PbBiO2(IO3) (space group Aem2) was studied in r2SCAN+rVV10, where its shear modulus G equals 17 GPa and its Young's modulus E equals 45 GPa.
Within r2SCAN+rVV10, Na2SbOF5 (space group Pmn21, no. 31) is found to have a bulk modulus of 40 GPa.
Within r²SCAN, SnGe6As (space group P-3m1) is found to have a calculated energy gap of 0.00 eV.
BaAl2Ir2O7 (space group P63/m, no. 176) was studied in HSE, where its formation enthalpy equals -2.03 eV per atom.
Sr12Bi11Cu12CmS36 (space group Pm, no. 6) was studied in r²SCAN, where its formation enthalpy equals -1.12 eV per atom.
Within r²SCAN, the (010) surface of PbCd5O4(BO3)2 (space group Pnma) is found to have a surface formation energy of 0.86 J m-2.
The (103) surface of Zn3As2S2 (space group I41/amd) was studied in r2SCAN+rVV10, where its surface formation energy equals 0.62 J m-2.
LaAl2As3 (space group Cmc21, no. 36) was studied in r²SCAN, where its density equals 4.32 g/cm3, its formation energy with respect to competing phases equals 181 meV per atom and its cohesive energy equals 4.14 eV per atom.
RbTiTaO5 (space group Pnma, no. 62) was studied in HSE, where its calculated lowest direct bandgap equals 5.23 eV, its calculated band gap including spin-orbit coupling equals 5.11 eV, its density equals 5.51 g/cm3 and its formation energy with respect to competing phases equals 32 meV per atom.
Measurements on In3(PO4)2 (cubic) find a density of 5.12 g/cm³ (calculated from X-ray cell). Within r²SCAN, In3(PO4)2 (space group I-43d, no. 220) is found to have a density of 5.10 g/cm3, a formation energy with respect to competing phases of -6 meV per atom and a cohesive energy of 4.91 eV per atom.
Within the study of doping limits (r2SCAN+rVV10, against HSE06's band edges), SrCu2O2 (space group I41/amd) is found to have a p-type pinning level E_pin − E_VBM of 0.02 eV and an E_CBM − E_pin for n-type doping of 1.56 eV.
Within r²SCAN, the (110) surface of TiFe2Ni8Ga4Ge (space group P4/mmm) is found to have a r2SCAN E_ads(NH3, molecular) of -1.38 eV.
Within r2SCAN+U, Ni16AlSi7O32 (space group Cm, no. 8) (remark: the magnetic order is undecided) is found to have a largest local moment of 1.72 Bohr magnetons, a saturation magnetisation μ_0M_s of 0.02 T and an energy change from FM to the most stable non-FM ordering of -6 meV per magnetic atom.
Within r²SCAN, K2Ti3O6 (space group P21/m, no. 11) is found to have a bulk modulus of 83 GPa.
Within r²SCAN, ZrNb5C6 (space group C2/m, no. 12) is found to have a density of 7.55 g/cm3, a formation energy with respect to competing phases of 9 meV per atom, a cohesive energy of 7.66 eV per atom and a DOS at the Fermi level of 0.34 per eV per atom.
Within HSE06 with spin-orbit coupling, Cd3Se2S (space group Immm) is found to have an offset of the lowest direct bandgap above the fundamental bandgap (HSE06 hybrid functional with spin–orbit interaction) of 0.00 eV and a SOC-induced band gap narrowing (HSE06) of 0.01 eV.
Li2MgGeSe4 (space group P21, no. 4) was studied in derived from HSE06, and from the study of doping limits (r2SCAN+rVV10, against HSE06's band edges), where its separation of the n-type and p-type Fermi-level pinning energies equals 0.59 eV.
Within r²SCAN, Ba12BiV7O32 (space group Cm, no. 8) is found to have a volume of 16.2 Å3/atom.
Within HSE, RuGa2 (space group Fddd, no. 70) is found to have a net magnetic moment μ of 0.00 μB/atom.
Within r²SCAN, a ReSiP(10-11) slab (space group P3m1, no. 156) (remark: may be polar) is found to have a surface formation energy of 1.85 J m-2.
La2SnO (space group I-42d) was studied in r²SCAN, where its density equals 6.21 g/cm3, its formation energy with respect to competing phases equals 193 meV per atom and its cohesive energy equals 5.38 eV per atom.
AlSi2C2N (space group P3m1) was studied in r2SCAN+rVV10, where its shear modulus G equals 171 GPa and its Young's modulus E equals 409 GPa.
Al2Te3 (space group P61) was studied in r2SCAN+rVV10, where its net magnetic moment μ equals 0.00 μB/atom.
The (100) surface of Zr8O3N2 (space group C2/m) was studied in r²SCAN, where its workfunction equals 4.04 eV.